First-principles data

According to r2SCAN, C on Si's site near the interface of nitrided SiO2 on the polar faces of 4H-SiC (1.1 Å into the 4H-SiC from interface 2, the C face, (000-1), of 4H-SiC against nitrided SiO2, at a site bonded to 2 C + 2 N) (remark: one site in one model; its depth differs with its charge; the same calculation in HSE06 missed its lab check) has a defect effective U parameter centered on charge state -3 of -0.01 eV. At the r2SCAN level, interstitial H near SiO2 on polar Al0.25Ga0.75N faces (amorphous SiO2 on Al0.25Ga0.75N(0001) (metal polarity), interface 1, 3.6 Å into the SiO2, with 1 O bond(s) at charge +1 and 1 Si bond(s) at charge -1) (remark: one site in one model; the defect moves or rebonds away from this site; not converged with the cell's size; its depth differs with its charge; the same calculation in HSE06 missed its lab check) shows a defect effective U parameter centered on charge state 0 of -2.88 eV. According to TASK, O_i near the a-HfO2/a-SiO2 interface (6.0 Å from interface 1 in a-HfO2, bonded to 2 O for q = +2 and to 3 Hf for q = -2) (remark: one site in one model; includes a wider rearrangement of the stack; the defect moves or rebonds away from this site; not converged with the cell's size; its depth differs with its charge; the same calculation in HSE06 missed its lab check) has a defect effective U parameter centered on charge state 0 of 0.24 eV and a defect effective U parameter centered on charge state -1 of -0.51 eV. According to HISS, a Ga vacancy near the interface between Al2O3 and In0.5Ga0.5As(110) (In0.5Ga0.5As side of interface 1 (upper (110) face, against Al2O3), 1.0 Å deep, coordinated by 3 As + 1 O) (remark: one site in one model; includes a wider rearrangement of the stack; the carrier is trapped on other atoms nearby; not converged with the cell's size; the same calculation in HSE06 missed its lab check) has a defect effective U parameter centered on charge state -1 of 1.07 eV and a defect effective U parameter centered on charge state -2 of -0.10 eV.